an isolated pair of neutral Te and Cs atoms, lowest electronic state found, the interaction energy over the bare nuclei's repulsion
functional: scalar-relativistic r2SCAN
remark: not checked against measurements
screening function χ at an internuclear separation of 2.4 Å: 2.9e-05
screening function χ at an internuclear separation of 2.6 Å: -6.72e-05
screening function χ at an internuclear separation of 2.8 Å: -0.000126

pair of neutral Al and Ga atoms in vacuum, lowest electronic state found, the interaction energy over the bare nuclei's repulsion
functional: scalar-relativistic r2SCAN
remark: not checked against measurements
screening function χ at an internuclear separation of 0.2 Å: 0.265
screening function χ at an internuclear separation of 0.25 Å: 0.209
screening function χ at an internuclear separation of 0.3 Å: 0.164
screening function χ at an internuclear separation of 0.35 Å: 0.130
screening function χ at an internuclear separation of 0.4 Å: 0.103
screening function χ at an internuclear separation of 0.45 Å: 0.0833

pair of neutral Ni and Ru atoms in vacuum, lowest electronic state found, the interaction energy over the bare nuclei's repulsion
functional: scalar-relativistic r2SCAN
remark: not checked against measurements
screening function χ at an internuclear separation of 0.3 Å: 0.133
screening function χ at an internuclear separation of 0.35 Å: 0.105
screening function χ at an internuclear separation of 0.4 Å: 0.0828
screening function χ at an internuclear separation of 0.45 Å: 0.0664
screening function χ at an internuclear separation of 0.5 Å: 0.0542
screening function χ at an internuclear separation of 0.6 Å: 0.0346

pair of neutral K and Os atoms in vacuum, lowest electronic state found, the interaction energy over the bare nuclei's repulsion
functional: scalar-relativistic r2SCAN
remark: not checked against measurements
screening function χ at an internuclear separation of 0.7 Å: 0.0211
screening function χ at an internuclear separation of 0.8 Å: 0.0144
screening function χ at an internuclear separation of 0.9 Å: 0.00980